First-principles data

formula	symmetry	system	method	remark	conductivity normalised by its bulk value at the same constant τ
hexagonal CW	P-6m2	freestanding [10-10]-oriented nanowire, 0.97 nm in diameter,, 36 atoms per repeat, as W18C18, 300 K, current along the wire	PBEsol on rescaled r2SCAN geometries	not checked against measurements; functionals differ widely on its moments	0.355